formula & space group & case & functional & surface energy [J/m2] \\
\hline
(0001) HoH₂I surface & R3̄m & - & r²SCAN+rVV10 & 0.13 \\
Ti3SiO & Cmcm & (130) surface & r²SCAN+rVV10 & 1.82 \\
(104̄) P₄Se₄ surface & P2₁/c & - & r²SCAN+rVV10 & 0.19 \\
(221) Bi₃GeSe₆ surface & Cmc2₁ & - & r²SCAN+rVV10 & 0.32 \\
(111) Cu3Au-type Ni₃Sn surface & - & non-spin-polarized & r2SCAN meta-GGA & 1.57 \\
(001) CrCd₄In₇Sn₄As₁₆ surface & I4̄ & - & r²SCAN+rVV10 & 0.83 \\
MgAl2Se2S2 & R-3m & (0001) surface & r²SCAN+rVV10 & 0.12 \\
(010) Li₂Ag₅Cd surface & Pbam & - & r2SCAN meta-GGA & 0.89 \\